Q: What does rev-vdW-DF2 give for Mo<sub>2</sub>SSe<sub>3</sub> in Cm?
A: The average volume per atom is 20.6 Å³ per atom.

Task: estimate the PBEsol result for Ta<sub>2</sub>W<sub>3</sub>Ti<sub>2</sub> in R-3m.
Answer: ΔE<sub>f</sub> -0.01 eV per atom

Q: What does PBEsol give for CuAlSiTe<sub>4</sub> in I-4?
A: The average volume per atom is 28.7 Å³ per atom.

Task: estimate the HSE06 result for ZrV2C2 in Immm (on the lattice of ZrNb2C2).
Answer: calculated bandgap energy 0.00 eV

Q: What does vdW-DF-C09 give for V<sub>6</sub>RuCo in Pm-3 (uniaxial [001] strain of +1%)?
A: The calculated bandgap energy is 0.00 eV.

Task: estimate the MACE-MPA-0 (machine-learned potential) result for Na4SrCS in P-6m2 (remark: doubtful: it relaxed to a cell whose proportions differ from the given one's by over 8%).
Answer: average volume per atom 24.6 Å³ per atom

Q: What does BEEF-vdW give for WMo<sub>3</sub>S<sub>4</sub>Te<sub>4</sub> in P-6m2 (+1.5% shear, axes [11-20] and [1-100])?
A: The strain energy is 0.316 meV/atom and the σ<sub>shear</sub> is 0.572 GPa.

Task: estimate the r2SCAN result for Sc<sub>5</sub>Pt<sub>4</sub>Sn in P4/mmm.
Answer: average volume per atom 18.9 Å³ per atom

Q: What does HISS give for Ta<sub>2</sub>Ag<sub>9</sub>Ni in P4/mmm (constrained to the Ta<sub>2</sub>Pt<sub>9</sub>Ni lattice)?
A: The calculated bandgap energy is 0.00 eV.

Task: estimate the r2SCAN result for NbMo<sub>3</sub> in Immm.
Answer: electronic density of states near the Fermi level (within about 0.2 eV) 0.465 states/eV per atom

Task: estimate the HSE06 result for ZnSnBi<sub>2</sub> in Fm-3m.
Answer: calculated bandgap energy 0.00 eV

Q: What does HSEsol give for Sn<sub>2</sub>SeTe in Pmn2<sub>1</sub> (constrained to the Ge<sub>2</sub>SeTe lattice)?
A: The calculated bandgap energy is 0.00 eV.

Task: estimate the optB88-vdW result for HfPd<sub>2</sub>In in P4/mmm.
Answer: electronic density of states near the Fermi level (within about 0.2 eV) 0.504 states/eV per atom and average Fermi velocity 4.296 10⁵ m/s

Q: What does r2SCAN give for GaIn2B2P4N in Imm2?
A: The mass density is 4.670 g/cm³, the average nearest-neighbour interatomic distance is 2.010 Å, the a-axis length is 3.543 Å, the b lattice parameter is 18.05 Å, the c-axis length is 5.104 Å and the average distance from the In site to its 4 nearest neighbors is 2.487 Å.

Q: What does r2SCAN give for SrCu in R-3m?
A: The a-axis length is 4.292 Å, the c-axis length is 23.46 Å, the mass density is 4.024 g/cm³, the average nearest-neighbour interatomic distance is 2.834 Å, the min. Sr–1NN distance is 3.190 Å and the largest Sr–ligand distance in the first coordination shell is 3.196 Å.

Task: estimate the r2SCAN result for tetragonal calcium titanate perovskite (remark: doubtful).
Answer: electron effective mass m* 0.88 mₑ